DFT results

clean m-HfO2(-111), surface O atom (bonded to 3 Hf, and to Ta of the adsorbate; 1.0 Å below the adsorbate-free surface's top heavy atom; one of 2 alike) beside reacted TaF5 (split into F4Ta (on Hf and O) and F (on Hf)), coverage 0.76 per nm²; PBEsol ΔSCF on r2SCAN+rVV10 geometries (remark: its lab check passed, but had no case like this; other products may be lower); core-level O 1s binding energy (from the vacuum level of the adsorbate-free surface, calibrated to one measured line) 535.69 eV; core-level O 1s binding-energy shift (relative to the substrate's own line) 0.04 eV